First-principles data

Ni(EtCp) adsorbed on Ni/Si-terminated NiSi(111) by rev-vdW-DF2 -> d_min(Ni–Si), adsorbate Ni to surface Si 2.29 Å, d_min(Ni_ads-Ni_surf) 2.61 Å, longest C-C bond length in the adsorbate 1.53 Å, r_max(Ni–C), adsorbate-internal bonds 2.21 Å
Ni(cyclo[C(CHCH3)CHCHCHCH])(EtCp) adsorbed on Ni-terminated δ-Ni2Si(100) (axes b < a < c) by rev-vdW-DF2 -> d_min(Ni–Si), adsorbate Ni to surface Si 2.31 Å, d_min(Ni_ads-Ni_surf) 2.56 Å, d_min(C–Ni), adsorbate C to surface Ni 2.03 Å, longest C-C bond length in the adsorbate 1.53 Å, r_max(Ni–C), adsorbate-internal bonds 2.22 Å
Ni(cyclo[CCHCHCHCH])(CH2CHCH2) adsorbed on Si-terminated NiSi2(111) by rev-vdW-DF2 -> d_min(Ni–Si), adsorbate Ni to surface Si 2.25 Å, d_min(Ni_ads-Ni_surf) 2.57 Å, d_min(C–Si), adsorbate C to surface Si 1.87 Å, r_max(Ni–C), adsorbate-internal bonds 2.20 Å, longest C-C bond length in the adsorbate 1.53 Å